DFT (LDA) run on Li7TaO6 (space group R3), (0001)-plane biaxial strain: -1.2% finished: strain energy = 1.571 meV/atom, ⟨σ∥⟩ (tension positive) = -2.395 GPa
TM run on TiNiGe (space group Pnma), (001)-plane biaxial strain: +1.5% finished: strain energy = 5.552 meV/atom, ⟨σ∥⟩ (tension positive) = 4.535 GPa
DFT-r2SCAN run on GaAl2N3 (space group I4/mmm), +1.6% biaxial strain in the (001) plane, other dimensions held finished: strain energy = 7.741 meV/atom, ⟨σ∥⟩ (tension positive) = 8.943 GPa
rMS-RPBEl run on Ag2CdSiSe4 (space group I-42m), +1% uniaxial strain along [001], other dimensions held finished: strain energy = 0.364 meV/atom, applied uniaxial stress (σ > 0 for tension) = 0.588 GPa
DFT-r2SCAN run on Tl2HgSiSe4 (space group I-42m), (100)-plane biaxial strain: -1.5% finished: strain energy = 2.394 meV/atom, ⟨σ∥⟩ (tension positive) = -0.936 GPa
MS1 run on tetragonal potassium azide, -2% [100] uniaxial strain finished: strain energy = 1.115 meV/atom, applied uniaxial stress (σ > 0 for tension) = -0.777 GPa
DFT-r2SCAN run on ordered Pb2CdSe2.5Te0.5 (space group P-3m1), (0001)-plane biaxial strain: +1.5% finished: strain energy = 3.148 meV/atom, ⟨σ∥⟩ (tension positive) = 1.182 GPa
PBEsol+D3(BJ)-ATM run on Al2Se5 (space group I4/m), (001)-plane biaxial strain: -1% finished: strain energy = 1.185 meV/atom, ⟨σ∥⟩ (tension positive) = -0.889 GPa
GFN1-xTB (tight binding) run on B4N2PAs (space group R3m), -0.5% [0001] uniaxial strain finished: strain energy = 0.387 meV/atom, applied uniaxial stress (σ > 0 for tension) = -2.682 GPa
SevenNet-0 (machine-learned potential) run on CuPt-ordered Ga0.5Al0.5As (space group R3m), (0001)-plane biaxial strain: -0.75% finished: strain energy = 1.039 meV/atom, ⟨σ∥⟩ (tension positive) = -0.958 GPa
DFT (LDA) run on beta-Cu2HgI4 (space group I-42m), +1.5% uniaxial strain along [001] finished: strain energy = 0.379 meV/atom, applied uniaxial stress (σ > 0 for tension) = 0.249 GPa
DFT-r2SCAN run on NaGeSb (space group P6_3mc), (0001)-plane biaxial strain: -1% finished: strain energy = 1.569 meV/atom, ⟨σ∥⟩ (tension positive) = -0.912 GPa
rigid-ion Morse (force field) run on LiNbO3-type zinc metatitanate, +1.6% [1-100] uniaxial strain finished: strain energy = 2.206 meV/atom, applied uniaxial stress (σ > 0 for tension) = 4.319 GPa
PET-OMAD-S (machine-learned potential) run on BaAg2Sn2 (space group I4/mmm), (100)-plane biaxial strain: +1.5% finished: strain energy = 3.660 meV/atom, ⟨σ∥⟩ (tension positive) = 1.511 GPa
Stillinger-Weber (force field) run on ordered Hg0.4Zn0.6S0.4Te0.6 (space group R3m), under +1.5% shear between [1-100] and [11-20] finished: strain energy = 0.445 meV/atom, shear stress component = 0.355 GPa
SCAN+rVV10 run on cadmium germanium diphosphide chalcopyrite, (001)-plane biaxial strain: +1% finished: strain energy = 1.308 meV/atom, ⟨σ∥⟩ (tension positive) = 0.972 GPa